pyrochlore Ru2Pr2O7, neutral Ru vacancy (VRu), ruthenium-rich environment; r2SCAN (remark: ends as Pr on Ru's site beside a vacancy of Pr); ΔM_tot (excluding 4f moments): 2 μ_B